DFT results

Crystal	Symmetry	System	Theory	Remark	Result
α-GeSe	Pnma	Er on Ge's site	DD-RSH-CAM	-	distance between Er and its nearest neighbor Se in the +1 charge state 2.84 Å; Δr(Er) from the lattice site, q = +1 0.58 Å
As2Se3	C2/m	Er on As's site, on the 4i site with 6 Se neighbours at a mean 2.68 Å	HSE06	this charge state isn't settled	distance between Er and its nearest neighbor Se in the 0 charge state 2.78 Å; Δr(Er) from the lattice site, q = 0 0.19 Å; distance between Er and its nearest neighbor Se in the -2 charge state 2.76 Å; Δr(Er) from the lattice site, q = -2 0.23 Å